Calculated properties

MgCd2ZnO4 (space group P3m1), -1% biaxial strain in the (11-20) plane by DFT (PBE) => computed band gap 0.39 eV
cobalt nickel titanium oxide CoNiTi2O6 (space group No. 146) by DFT (PBEsol) (remark: not the ground state) => computed band gap 0.17 eV